{"compound": "amorphous Si0.395C0.605:H (14 at.% H, mass density 2.204 g cm⁻³)", "method": "r2SCAN+rVV10", "remark": "a learned potential made the glass", "harmonic phonon specific heat at 100 K [kJ/(kg K)]": 0.178, "harmonic phonon specific heat at 150 K [kJ/(kg K)]": 0.351, "harmonic phonon specific heat at 200 K [kJ/(kg K)]": 0.521, "harmonic phonon specific heat at 250 K [kJ/(kg K)]": 0.674, "harmonic phonon specific heat at 300 K [kJ/(kg K)]": 0.805, "harmonic phonon specific heat at 400 K [kJ/(kg K)]": 1.00}
{"compound": "amorphous Si30.6Sr10.5Al2.6O18N38.3", "method": "r2SCAN+rVV10", "remark": "a learned potential made the glass", "minimum thermal conductivity at 300 K (Cahill-Pohl model) [W/mK]": 1.2, "high-temperature k_min from the Cahill model [W/mK]": 1.5, "vL [km s⁻¹]": 6.87, "transverse speed of sound [km s⁻¹]": 3.98}
{"compound": "amorphous Te-Sb-Ge (24 at.% Sb and 14 at.% Ge, balance Te)", "method": "r2SCAN+rVV10", "remark": "a learned potential made the glass", "density [g/cm³]": 5.723, "elastic modulus [GPa]": 21.988, "average number of nearest neighbors per atom": 2.673, "mean nearest-neighbour bond distance [angstrom]": 2.819, "formation energy relative to the pure elements [eV/atom]": 0.020}
{"compound": "amorphous ITO (Sn:In = 53:47)", "method": "r2SCAN with HSE06's shift", "remark": "a learned potential made the glass", "refractive index at a wavelength of 633 nm": 2.108}
{"compound": "amorphous Ta35Te65 oxide", "method": "r2SCAN+rVV10", "remark": "a learned potential made the glass", "optical relative permittivity ε_opt": 4.46, "static dielectric constant ε0": 21.3}
{"compound": "amorphous Si31.7B7.9O30.2N30.2", "method": "r2SCAN+rVV10", "remark": "a learned potential made the glass", "harmonic phonon specific heat at 100 K [kJ/(kg K)]": 0.207, "harmonic phonon specific heat at 150 K [kJ/(kg K)]": 0.362, "harmonic phonon specific heat at 200 K [kJ/(kg K)]": 0.503, "harmonic phonon specific heat at 250 K [kJ/(kg K)]": 0.626, "harmonic phonon specific heat at 300 K [kJ/(kg K)]": 0.732, "harmonic phonon specific heat at 400 K [kJ/(kg K)]": 0.894}
{"compound": "amorphous Al3NO3", "system": "O vacancy", "method": "DFT-HSE06", "remark": "this method failed its lab check in oxides; a learned potential made the glass", "σ[ε(+2/+1)] over sites, level referenced to the VBM [eV]": 0.62, "σ[ε(+1/0)] over sites, level referenced to the VBM [eV]": 0.61, "σ[ε(+2/0)] over sites, level referenced to the VBM [eV]": 0.57}
{"compound": "amorphous Y-Si-Al-O (cation ratio Y:Si:Al = 43:41:16)", "method": "DFT-r2SCAN", "remark": "a learned potential made the glass", "computed band gap including tail states [eV]": 4.761}
{"compound": "amorphous Te-As-Sb (33 at.% As and 32 at.% Sb, balance Te)", "method": "r2SCAN+rVV10", "remark": "a learned potential made the glass; this method failed its lab check; its conductivities tend to be low", "Allen-Feldman thermal conductivity at 300 K [W/mK]": 0.148, "300 K thermal diffusivity [mm²/s]": 0.117}
{"compound": "amorphous Ge50Pb36Al14 oxide", "method": "r2SCAN+rVV10", "remark": "a learned potential made the glass", "harmonic phonon specific heat at 100 K [kJ/(kg K)]": 0.170, "harmonic phonon specific heat at 150 K [kJ/(kg K)]": 0.231, "harmonic phonon specific heat at 200 K [kJ/(kg K)]": 0.278, "harmonic phonon specific heat at 250 K [kJ/(kg K)]": 0.314, "harmonic phonon specific heat at 300 K [kJ/(kg K)]": 0.342, "harmonic phonon specific heat at 400 K [kJ/(kg K)]": 0.380}
{"compound": "amorphous Hf24.6La9.3Zr1.8O59.9N4.5", "method": "DFT-r2SCAN", "remark": "a learned potential made the glass", "static dielectric constant ε0": 19.537}
{"compound": "amorphous Si22Ge19As7Se52", "method": "r2SCAN+rVV10", "remark": "a learned potential made the glass", "harmonic phonon specific heat at 500 K [kJ/(kg K)]": 0.363, "harmonic phonon specific heat at 600 K [kJ/(kg K)]": 0.367}
{"compound": "amorphous Al53Mg47 oxynitride with 9% N", "method": "r2SCAN+rVV10", "remark": "a learned potential made the glass", "harmonic phonon specific heat at 100 K [kJ/(kg K)]": 0.258, "harmonic phonon specific heat at 150 K [kJ/(kg K)]": 0.447, "harmonic phonon specific heat at 200 K [kJ/(kg K)]": 0.608, "harmonic phonon specific heat at 250 K [kJ/(kg K)]": 0.736, "harmonic phonon specific heat at 300 K [kJ/(kg K)]": 0.835, "harmonic phonon specific heat at 400 K [kJ/(kg K)]": 0.968}
{"compound": "amorphous Te-Ge-In (21 at.% Ge and 15 at.% In, balance Te)", "method": "r2SCAN+rVV10", "remark": "a learned potential made the glass", "mean Z*_Ge [e]": 2.20, "mean Z*_In [e]": 3.13, "mean Z*_Te [e]": -1.43}
{"compound": "amorphous Hf28Y7.4O59.4N5.2", "method": "r2SCAN+rVV10", "remark": "a learned potential made the glass", "minimum thermal conductivity at 300 K (Cahill-Pohl model) [W/mK]": 0.93, "high-temperature k_min from the Cahill model [W/mK]": 1.0, "vL [km s⁻¹]": 4.99, "transverse speed of sound [km s⁻¹]": 2.58}
{"compound": "amorphous Ti92Nb8 oxide", "method": "r2SCAN+rVV10", "remark": "a learned potential made the glass; this method failed its lab check; its conductivities tend to be low", "Allen-Feldman thermal conductivity at 300 K [W/mK]": 1.20, "300 K thermal diffusivity [mm²/s]": 0.452}